Computed values

Crystal & Case & Theory & Remark & Vertical optical emission energy, conduction band to defect, charge +2 before capture [eV] & Vertical optical transition energy for electron ionization at q = +1 [eV] \\
\hline
baddeleyite-type hafnia & Ir at the Hf position (Ir$_\text{Hf}$), net spin 3 μB at charge +2 and 2 μB at charge +1, in a metastable form at charge +1 & HISS & the spin is unsure; such values missed their lab check & 4.51 & 6.32 \\